Computed values

compound  space group  theory  remark  result
potassium zinc thallium antimonide KZn2TlSb2  #164  r2SCAN+rVV10 shifted to the HSE06 gap  -  refractive index in the long-wavelength limit 3.57; ε_∞ 12.7; n at 589 nm 4.43; birefringence in the long-wavelength limit 0.810; Δn(589 nm) 1.331; direct absorption edge (α = 1 μm⁻¹) 1.29 eV
Ta4Mo3Rh intermetallic  #47  r2SCAN  -  Ta 5d projected DOS at the Fermi level (states/eV per Ta atom) 0.35; Mo 4d projected DOS at the Fermi level (states/eV per Mo atom) 0.70; Rh 4d projected DOS at the Fermi level (states/eV per Rh atom) 0.50
LiSnCO7P  #11  r2SCAN  -  mean atoms-in-molecules (AIM) basin volume for Li 3.6 Å3; mean atoms-in-molecules (AIM) basin volume for Sn 10.0 Å3; mean atoms-in-molecules (AIM) basin volume for C 3.4 Å3; mean atoms-in-molecules (AIM) basin volume for P 2.7 Å3; mean atoms-in-molecules (AIM) basin volume for O 16.8 Å3
francium technetium bromide Fr2TcBr6  #225  r2SCAN+rVV10  -  average Bader charge of Fr 0.86 e; average Bader charge of Tc 1.43 e; average Bader charge of Br -0.53 e
LaPS  #62  r2SCAN shifted to the HSE06 gap  -  refractive index in the long-wavelength limit 2.98; ε_∞ 8.89; n at 589 nm 3.30; birefringence in the long-wavelength limit 0.150; Δn(589 nm) 0.510; direct absorption edge (α = 1 μm⁻¹) 1.49 eV
sodium thallium indium sulfide Na2TlInS4  #10  r2SCAN  -  3p orbital population per S atom (occupied states) 4.8; VBM-referenced center of mass of the occupied S 3p partial DOS -1.64 eV
Sr2Ir intermetallic  #12  r2SCAN  -  mean atoms-in-molecules (AIM) basin volume for Sr 25.1 Å3; mean atoms-in-molecules (AIM) basin volume for Ir 45.3 Å3
hafnium ruthenium germanide Hf4Ru7Ge6  #229  r2SCAN  -  nearest-neighbour bond length d(Ru–Ge) 2.50 Å; nearest-neighbour bond length d(Hf–Ru) 2.87 Å
Hf2Ni9Ga  P4/mmm  r2SCAN  -  elastic stiffness C11 285 GPa; elastic stiffness C12 155 GPa; elastic stiffness C13 161 GPa; elastic stiffness C33 279 GPa; elastic stiffness C44 127 GPa; elastic stiffness C66 117 GPa
Tl6IBr5  #12  r2SCAN+rVV10  -  electron effective mass 0.33 m_e
La2GeN  #63  r2SCAN  -  reflectance at a wavelength of 450 nm 35 %; reflectance at a wavelength of 550 nm 35 %; reflectance at a wavelength of 633 nm 39 %; reflectance at a wavelength of 650 nm 38 %
NbK2BrCl6  #1  r2SCAN+rVV10  -  energy separation ΔE to the next valence band 0.21 eV
sodium gallium antimonide Na2Ga3Sb3  #62  r2SCAN+rVV10  -  elastic stiffness C44 33.6 GPa; elastic stiffness C55 20.6 GPa; elastic stiffness C66 18.1 GPa
nickel platinum selenide NiPt5Se12  #12  r2SCAN+rVV10  -  nearest-neighbour bond length d(Ni–Se) 2.41 Å; nearest-neighbour bond length d(Pt–Se) 2.50 Å
TaVRu2  P4/mmm  r2SCAN  -  reflectance at a wavelength of 450 nm 62 %; reflectance at a wavelength of 550 nm 59 %; reflectance at a wavelength of 633 nm 58 %; reflectance at a wavelength of 650 nm 59 %
rhodium aluminum germanide Rh2Al8Ge  #12  r2SCAN  metallic, and in good metals electrons carry most of the heat  Pugh's ductility index (B/G) 1.94; longitudinal wave velocity 6.54 km s⁻¹; shear wave velocity 3.62 km s⁻¹; average elastic wave velocity v_m 4.03 km s⁻¹; Debye temperature T_D 481 K; minimum lattice thermal conductivity 1.2 W/mK